HSE06 (partly with r2SCAN force constants) + T-matrix predicts that a tungsten-on-silicon substitution (W_Si) in 3C-SiC (F-43m) (charge state +2) (remark: not checked against measurements; the defect's scattering is probably a little low; a weak resonance can come from the cell's size; from a small supercell, whose images affect the defect strongly) has a resonant phonon-scattering frequency of 4.1 THz.